N2SnZn [Pm, monoclinic]
functional: PET-OMat-S (machine-learned potential)
energy relative to the Pna21 ordering: 48.15 meV per atom